DFT results

Calculations on an inhibitor layer of benzoic acid (bound by PhCOOH + OH* → C7H5O2* + H2O) on amorphous SiO2 with 4.1 OH per 100 Å² of surface (in-plane cell area 1.45 nm²) with ωB97M-V//r2SCAN+rVV10 (remark: r2SCAN+rVV10 missed its lab check on layers' densities and losses; one patch of a glass that a learned potential made; the slab has a lower form) yield a number of molecules per unit area at saturation (until sites run out or further molecules gain over 0.7 eV less than the first) of 3.4 molecules per nm².
Calculations on an inhibitor layer of 1-hexyne (bound by BuCCH → C6H9* + ½ H2) on TiN(100) (clean surface) (in-plane cell area 1.78 nm²) with r2SCAN+rVV10 (remark: this method missed its lab check on layers' densities and losses; its electronic state is in doubt; the full layer is unfavourable at 200 °C and 100 Pa) yield a number of molecules per unit area at saturation (until sites run out or further molecules gain over 0.5 eV less than the first) of 5.6 molecules per nm².